Compound  Symmetry  System  Method  Result
In2Al3AsP4  R3m  +0.8% biaxial strain in the (0001) plane  DFT (r2SCAN)  V/N 23 Å³ per atom
Ni₂Ge  P6₃/mmc  -  DFT (PBEsol)  electronic DOS in a window of about ±0.2 eV centered on the Fermi energy 0.608 states/eV per atom
Mn2CrB6  P6/mmm  -  DFT (PBEsol)  V/N 7 Å³ per atom
HfSnPtTe6  P3m1  -  rev-vdW-DF2  V/N 29 Å³ per atom